We ran LAK on r2SCAN geometries on an O atom (bonded to 2 In and 2 Zn at 2.00 to 2.24 Å) in low-density amorphous structure of InGaZnO4 at 4.75 grams per cubic centimetre (non-defective cell, melt-quench realization 2) (remark: such values missed their lab check; a learned potential made the glass; the sign means little, as η is near 1) and found that its quadrupole coupling C_Q of ¹⁷O is 3.19 MHz.